First-principles data

bare CoSi2(111), ending in a Si-Co-Si trilayer, surface Si atom (bonded to 3 Co and 3 Si, and to C of the adsorbate; level with the adsorbate-free surface's top heavy atom; one of 2 alike) beside reacted InMe3 (split into CH3In (on Co and Si), CH3 (on Co and Si) and CH3 (on Si)), coverage 0.91 per nm²; r²SCAN+rVV10 (remark: other products may be lower); minimum Si–Co bond length: 2.32 Å; maximum bond distance r_max(Si–Co): 2.35 Å; smallest bonded Si–Si distance: 2.57 Å; largest bonded Si–Si distance: 2.58 Å; bond length between surface Si and adsorbate C: 1.90 Å